[DFT-PBEsol] orthorhombic B1 Ru3 in Cmcm, (110) slab, 10.6 Å slab: work function = 4.6 eV